Calculated properties

r²SCAN predicts that a sheet of Bi2Sb2SeSTe4 has a hole effective mass (harmonic mean over directions) of 0.476 mₑ and a mixing enthalpy ΔH_mix with respect to BiSbSeTe2 and BiSbSTe2 in the same 2D structure of 1.995 meV/atom. PBE+D3(BJ) gives a nanosheet of tetragonal germanium disulfide (space group P42/nmc) (4 ML) an E_vac − E_VBM of 5.63 eV. In the lab, bulk SnO2 (rutile, P42/mnm) shows a band gap of 3.6 eV (direct, low temperature). HSE06 predicts that a (100) slab of cassiterite (tin dioxide) (7.2 Å thin film) has a theoretical direct gap E_g,dir of 3.151 eV. GGA-PBEsol gives monoclinic IrCoGe2 (space group P21) a lowest zone-center optical phonon frequency (negative if imaginary) of 70.35 cm^-1. GGA-PBEsol predicts that a neutral Au interstitial in Au5Sn (space group R32) (24-atom cell, Sn-rich) (remark: doubtful) has an energy of formation of 1.91 eV. GGA-PBEsol predicts that clausthalite (lead selenide) has a highest Gamma-point phonon wavenumber of the calculated cell of 90.89 cm^-1. LDA predicts that As substituting for Ge (next to 1 Ge and 3 Si) in GeSi3 (space group P3m1) (1 in 9) (remark: doubtful: it includes the strain energy of another functional's geometry) has a substitution energy E_sub of 0.45 eV. LDA gives a nanosheet of monoclinic HfSSe (space group C2/m) (3 ML) an E_vac − E_CBM of 5.42 eV.